DFT results

gaseous WF2Cl3, name: trichlorodifluorotungsten by ωB97M-V//ωB97X-D3(BJ) -> W 5d share of the orbital emptied by vertical ionization 58 %, Cl 3p share of the orbital emptied by vertical ionization 37 %, root-mean-square radius of the orbital emptied by vertical ionization 1.8 Å
gaseous W(C2H4)(CO)4, name: tetracarbonyl(ethylene)tungsten by ωB97M-V//ωB97X-D3(BJ) -> W 5d share of the orbital emptied by vertical ionization 51 %, O 2p share of the orbital emptied by vertical ionization 22 %, C 2p share of the orbital emptied by vertical ionization 21 %, root-mean-square radius of the orbital emptied by vertical ionization 1.9 Å
gaseous WI, name: tungsten monoiodide by ωB97M-V//ωB97X-D3(BJ) -> W 5d share of the orbital emptied by vertical ionization 70 %, I 5p share of the orbital emptied by vertical ionization 28 %, root-mean-square radius of the orbital emptied by vertical ionization 1.8 Å
gaseous W(CO)3, name: tricarbonyltungsten by ωB97M-V//ωB97X-D3(BJ) -> W 5d share of the orbital emptied by vertical ionization 67 %, O 2p share of the orbital emptied by vertical ionization 21 %, C 2p share of the orbital emptied by vertical ionization 10 %, root-mean-square radius of the orbital emptied by vertical ionization 1.8 Å
gaseous WH2Cl2, name: dichlorodihydridotungsten by ωB97M-V//ωB97X-D3(BJ) -> W 5d share of the orbital emptied by vertical ionization 74 %, Cl 3p share of the orbital emptied by vertical ionization 23 %, root-mean-square radius of the orbital emptied by vertical ionization 1.6 Å